Computed values

GGA-PBEsol gives fcc Ir Σ27 (1 -4 1)/(-11 -4 5) asymmetric grain boundary (θ = 35.4°) with interstitial O (site ranked 1 of 123 from the most stable by a learned potential, 1.06 solute atoms per nm²) (remark: not checked against measurements) a segregation energy from its most stable site in bulk Ir (negative if bound) of -2.90 eV.
DD-r2SCAN gives Au on Si's site next to interstitial H in diamond cubic Si (Fd-3m) (in its lowest form at each charge) a lowest principal value of the elastic dipole (positive if it expands the crystal) (charge +1, Fermi level at the valence band top) of -3.8 eV, a middle principal value of the elastic dipole (positive if it expands the crystal) (charge +1, Fermi level at the valence band top) of 4.1 eV and a highest principal value of the elastic dipole (positive if it expands the crystal) (charge +1, Fermi level at the valence band top) of 11.7 eV.
r2SCAN+rVV10 gives polar orthorhombic (Pca21) HfO2 with Sc on 9.38% of the cation sites and V on 9.38% of the cation sites (stress-free, one quasi-random Hf26Sc3V3O64 cell, single domain, axis 1 the long one and 3 along the polarization as counted from fluorite) (remark: not checked against measurements) an elastic constant C11 of 265 GPa, an elastic constant C22 of 354 GPa, an elastic constant C33 of 341 GPa, an elastic constant C23 of 108 GPa, an elastic constant C13 of 46 GPa and an elastic constant C12 of 94 GPa.
HSE gives the Cr interstitial (Cr_{i}) in InAlP2 (indium aluminum phosphide) (P-4m2, tetragonal) (remark: a lower state may be missing; a further charge may be stable; this method missed its lab check) a lowest stable charge of 0.00 e.
harmonic transition-state theory on RPBE//rev-vdW-DF2 gives the reaction AlH3(N(CH3)3)* → AlH3* + N(CH3)3* on Mo(110) precovered with 3.6 N(CH3)2 per nm² (1.12 nm² cell) (remark: the layer rearranges into a higher form than its reference, and a lower one may exist; no saddle, and the path may rise further; may be too fast, as any rise to the separated fragments isn't counted) a log10 of the reaction probability per collision from the gas (300 °C, if the layer doesn't block it) of -5.1.
r2SCAN+rVV10//rev-vdW-DF2 predicts that the decomposition of surface-bound CoCl2 to surface-bound CoCl and Cl on Si-terminated CoSi2(111) bearing an Cl precoverage of 9.0 per nm² (1.12 nm² cell) (remark: the same calculation in rev-vdW-DF2 missed its lab check on clean surfaces' barriers; the saddle has no imaginary mode on a rigid slab; the surface itself rearranges; the layer rearranges into a higher form than its reference, and a lower one may exist; may include a further rebuilding of the surface; any barrier to entering the layer is left out; the saddle is mainly another motion than the bond's breaking) has an energy of the transition state relative to the gas-phase reactant of 0.28 eV.
r2SCAN+rVV10 predicts that a single Al adatom on monolayer h-BN under 1.5% of biaxial tension (remark: this method missed its lab check on barriers) has a hopping diffusion barrier in the easiest direction of 0.042 eV.
HSE gives substitutional Sb on the Ga site (Sb_{Ga}) in beta-Ga2O3 (on the Ga site with 6 O neighbours at a mean 2.00 Å, net spin 0 μB at charge +2 and 1 μB at charge +1) (remark: one charge is never the lowest (negative U); the host also self-traps holes; such values missed their lab check) an emission width at 0 K (hole capture at charge +1) of 0.67 eV.
ωB97M-V//r2SCAN+rVV10 gives the ligand transfer Cl* + Hacac → acac* + HCl, which hands acac to a top Hf atom (originally bonded to 4 O and 3 Cl) on chlorinated m-HfO2(-111) with 9.2 Cl/nm² (1.31 nm² cell) (remark: r2SCAN+rVV10 missed its lab check on barriers; a far lower form of the product probably exists; a higher saddle may lie on the way; a lower path may exist; includes the strain of a crowded layer) a reverse barrier (from the adsorbed products) of 0.95 eV.
HSE06 ΔSCF on r2SCAN+rVV10 geometries gives a surface F atom (bonded to Al; level with the adsorbate-free surface's top heavy atom; one of 5 alike) beside intact adsorbed SiCl4 on AlN(0001) with a 3:4 ratio of adsorbed F to top-layer Al (coverage 1.00 per nm²) (remark: its lab check passed, but had no case like this; the slab has an unscreened polarization field; the slab's own field lowers the top's lines by roughly 0.55 eV against the substrate's; at best metastable, as a reacted form is lower; a bond of the surface opens) a core-level F 1s binding energy (from the vacuum level of the adsorbate-free surface, calibrated to one measured line) of 689.93 eV.
LAK on r2SCAN geometries predicts that heavily Sn-doped GaN (P6₃mc) at a doping level of 6.1×10²⁰ cm⁻³ (1.39% of N replaced) (periodic array of neutral dopants, at the undoped r2SCAN lattice, no spin-orbit coupling) (remark: not checked against measurements) has a dopant scattering potential for holes (rms matrix element times cell volume, between states 0.40 Å⁻¹ apart and 0.08 eV from the band edge) of 65 eV Å³.
ωB97X-D3(BJ) gives the transition state of the gas-phase oxygen transfer RhH(CO)3 + N2O → RhH(O)(CO)3 + N2 (singlet path) a magnitude of the imaginary frequency of 653 cm-1 and a total Hirshfeld charge on the first reactant's atoms of 0.26 e.